DFT results

Calculations on ordered Zr2CTe0.5Se0.5 (P-6m2) with DFT-PBEsol yield a density of states within about 0.2 eV of the Fermi level of 0.217 states/eV per atom, a shear modulus (Hill average) of 107.5 GPa, a Young's modulus (Hill average) of 262.5 GPa, an elastic constant C11 of 275.3 GPa, an elastic constant C12 of 81.57 GPa and an elastic constant C13 of 101.6 GPa.

Calculations on Ti5Si (Cmmm) (at 5 GPa) with DFT-r2SCAN yield a density of states within about 0.2 eV of the Fermi level of 0.989 states/eV per atom.

With SOGGA, we obtain for Ru7Ir3 (P-6m2) a density of states within about 0.2 eV of the Fermi level of 0.785 states/eV per atom.

With DFT-HSE06, we obtain for ScAg5 (C2/m) (ε_biax = +1% in the (010) plane) a density of states within about 0.2 eV of the Fermi level of 0.399 states/eV per atom, an energy relative to the unstrained cell of 0.637 meV/atom and a mean in-plane stress, positive in tension of 0.520 GPa.